Calculated properties

aluminum arsenide (AlAs), P interstitial, charge state -1; DFT-PBEsol (remark: from a small supercell, whose images affect the defect strongly); P self-force constant along the softest principal axis: 6.2 eV/Å²; intermediate principal on-site spring constant k_mid of phosphorus: 7.0 eV/Å²; on-site force constant of P along the stiffest direction: 16.5 eV/Å²